Simulation summary

rhombohedral Al<sub>5</sub>As<sub>5</sub>GaP in R3, neutral Al vacancy (VAl) (site 3 of 3), 24-atom cell, from the pure elements
functional: SCAN
remark: doubtful: it includes the strain energy of another functional's geometry
defect formation energy: 4.65 eV

Cu3Zn in C2/m, neutral Cu-on-Zn antisite, 32-atom cell, Zn-rich
functional: HSE06
remark: doubtful: it includes the strain energy of another functional's geometry
defect formation energy: 0.39 eV

β-B<sub>3</sub>Si, neutral native B interstitial (B<sub>i</sub>), 32-atom cell, B-rich
functional: AM05
remark: doubtful: it includes the strain energy of another functional's geometry
defect formation energy: 3.48 eV

tetragonal CuGa<sub>3</sub>Ir<sub>4</sub>La<sub>2</sub> in P-4m2, neutral Ga vacancy (VGa) (4-fold site), 30-atom cell, from the pure elements
functional: r2SCAN
defect formation energy: 2.76 eV

orthorhombic ordered Hg<sub>0.5</sub>Zn<sub>0.5</sub>S<sub>0.5</sub>Te<sub>0.5</sub> in I2<sub>1</sub>2<sub>1</sub>2<sub>1</sub>, neutral Hg vacancy (VHg), 32-atom cell, from the pure elements
functional: HSE06
defect formation energy: 1.53 eV

InGa3Al4As8 in C2, neutral Al vacancy (site 1 of 3), 32-atom cell, from the pure elements
functional: HSE06
remark: doubtful: it includes the strain energy of another functional's geometry
defect formation energy: 4.60 eV

tetragonal In<sub>2</sub>Ru in P4/mmm, neutral Ru vacancy (VRu), 24-atom cell, In-rich
functional: SCAN+rVV10
remark: doubtful: it includes the strain energy of another functional's geometry
defect formation energy: -0.05 eV

tetragonal Ni<sub>5</sub>PdSe<sub>8</sub> in I-4m2, neutral Se-on-Ni antisite (SeNi) (4-fold site), 28-atom cell, from the pure elements
functional: HSE06
remark: doubtful: it includes the strain energy of another functional's geometry
defect formation energy: 1.88 eV

monoclinic ordered GeS<sub>0.375</sub>Te<sub>0.625</sub> in Pm, neutral Ge-on-S antisite (GeS) (site 1 of 3), 32-atom cell, from the pure elements
functional: HSE06
remark: doubtful: it includes the strain energy of another functional's geometry
defect formation energy: 1.35 eV

HfSTe in P21/m, neutral S interstitial, 24-atom cell, from the pure elements
functional: PET-OMAD-S+D3(BJ) (machine-learned potential)
defect formation energy: 1.16 eV

monoclinic ordered Hf<sub>0.5</sub>Ti<sub>1.5</sub>CSi in Pm, neutral C vacancy (VC) (next to 1 Hf and 5 Ti), 32-atom cell, from the pure elements
functional: HSE06
remark: doubtful: it includes the strain energy of another functional's geometry
defect formation energy: 2.78 eV

rhombohedral Ba<sub>2</sub>La<sub>2</sub>O<sub>12</sub>W<sub>2</sub>Zn in R-3, neutral La vacancy (VLa), 38-atom cell, from the pure elements
functional: PBEsol
defect formation energy: 13.19 eV

triclinic MoNb<sub>2</sub>Se<sub>6</sub> in P-1, neutral Nb-on-Mo antisite (NbMo), 36-atom cell, from the pure elements
functional: rVV10
defect formation energy: -0.86 eV

tetragonal C<sub>4</sub>OZr<sub>8</sub> in P-4m2, neutral Zr vacancy (VZr) (site 1 of 4), 26-atom cell, from the pure elements
functional: PBEsol
defect formation energy: 4.61 eV

trigonal I<sub>6</sub>NbV in P-31m, neutral H interstitial (H<sub>i</sub>), 24-atom cell, from the pure elements
functional: r²SCAN+D3(BJ)-ATM
defect formation energy: 2.11 eV

orthorhombic PbSn<sub>2</sub>Te<sub>3</sub> in Immm, neutral Pb vacancy (VPb), 30-atom cell, from the pure elements
functional: HSE06
remark: doubtful: it includes the strain energy of another functional's geometry
defect formation energy: 1.42 eV

PdTe2 in Pnma, neutral Pd vacancy, 24-atom cell, Te-rich
functional: HSE06
remark: doubtful: it includes the strain energy of another functional's geometry
defect formation energy: 0.77 eV

trigonal ordered Ta<sub>0.75</sub>Nb<sub>0.25</sub>W<sub>2</sub> in P3m1, neutral W vacancy (VW) (site 1 of 8), 36-atom cell, from the pure elements
functional: SevenNet-l3i5 (machine-learned potential)
defect formation energy: 3.10 eV

tetragonal InSn<sub>5</sub>Y<sub>8</sub> in I-4, neutral Y-on-Sn antisite (YSn) (site 2 of 2), 28-atom cell, from the pure elements
functional: r²SCAN+SOC
remark: doubtful: it includes the strain energy of another functional's geometry
defect formation energy: 3.69 eV

trigonal As<sub>2</sub>CoZr<sub>6</sub> in P31m, neutral As vacancy (VAs), 27-atom cell, from the pure elements
functional: r²SCAN+rVV10
defect formation energy: 5.09 eV

cubic V<sub>3</sub>W in Fm-3m, neutral vanadium vacancy (Vac<sub>V</sub>) (next to 4 V and 4 W), 32-atom cell, W-rich
functional: PBEsol
defect formation energy: 3.08 eV

WSn3S4Se4 in R3m, neutral S vacancy (next to 3 Sn), 48-atom cell, from the pure elements
functional: r²SCAN+SOC
remark: doubtful: it includes the strain energy of another functional's geometry
defect formation energy: -0.09 eV

BeCdHgS3 in P3m1, neutral S vacancy (next to 3 Cd and 1 Hg), 24-atom cell, from the pure elements
functional: r2SCAN
remark: doubtful
defect formation energy: 1.67 eV

rhombohedral Cs<sub>4</sub>Se<sub>9</sub>Sn<sub>3</sub>Sr in R3, neutral O interstitial (O<sub>i</sub>), 34-atom cell, from the pure elements
functional: PBEsol
defect formation energy: -0.65 eV

Hf2Zr2N3 in R3m, neutral Hf vacancy (3-fold site), 28-atom cell, from the pure elements
functional: PBEsol
defect formation energy: 3.41 eV

In7AsSb6 in I-4m2, neutral As-on-In antisite (site 2 of 4), 28-atom cell, from the pure elements
functional: HSE06
remark: doubtful: it includes the strain energy of another functional's geometry
defect formation energy: 1.71 eV

cubic AlCuIrMg in F-43m, neutral Al vacancy (VAl), 32-atom cell, from the pure elements
functional: r2SCAN
remark: doubtful
defect formation energy: 2.94 eV

trigonal BGa<sub>2</sub>P<sub>3</sub> in P3m1, neutral B vacancy (VB) (site 1 of 2), 48-atom cell, from the pure elements
functional: PBEsol
remark: doubtful
defect formation energy: 1.50 eV

monoclinic Ge<sub>2</sub>PdPt<sub>7</sub>Si<sub>6</sub> in Pm, neutral Ge vacancy (VGe) (next to 6 Pt and 2 Si), 32-atom cell, from the pure elements
functional: PBEsol
defect formation energy: 0.90 eV

tetragonal In<sub>3</sub>Mg<sub>12</sub>Rh in P4/mmm, neutral Mg vacancy (VMg) (site 4 of 5), 32-atom cell, from the pure elements
functional: PET-OMAD-S (machine-learned potential)
defect formation energy: 0.86 eV

Mg6Ga5N in R-3c, neutral Mg interstitial, 24-atom cell, from the pure elements
functional: PET-MAD-S 1.6 (machine-learned potential)
defect formation energy: 1.18 eV

YGa5Al in P4/mmm, neutral Ga-on-Y antisite, 28-atom cell, from the pure elements
functional: MACE-MPA-0 (machine-learned potential)
defect formation energy: 2.33 eV